DFT results

| Formula | Case | Method | Remark | Tilt of the tails from the surface normal [degrees] |
|---|---|---|---|---|
| bare α-Al2O3(1-102) | ordered monolayer of the alcohol C8H18O (R-OH → RO* + H*, R = octyl, H* on a surface anion), 4.11 molecules per nm², 1 per cell | rev-vdW-DF2 | this kind of calculation missed its lab check; such tilts were far too large | 46 |
| clean Co(0001) | ordered monolayer of the phosphonic acid C11H26NO3P (R-PO(OH)2 → RPO3H* + ½ H2, R = 11-aminoundecyl), grafting density 3.17 molecules/nm², 1 per simulation cell | rev-vdW-DF2 | this kind of calculation missed its lab check; such tilts were far too large | 58 |
| clean Ag(111) | ordered monolayer of the alkyne C20H38 (R-C≡CH → RCC* + ½ H2, R = octadecyl), grafting density 4.63 molecules/nm², 1 per simulation cell | rev-vdW-DF2 | this kind of calculation missed its lab check; such tilts were far too large | 38 |
| bare Ni(111) | ordered monolayer of the phosphonic acid C11H23O3P (R-PO(OH)2 → RPO3H* + ½ H2, R = undec-10-enyl), 3.85 molecules per nm², 1 per cell | rev-vdW-DF2 | this kind of calculation missed its lab check; such tilts were far too large | 47 |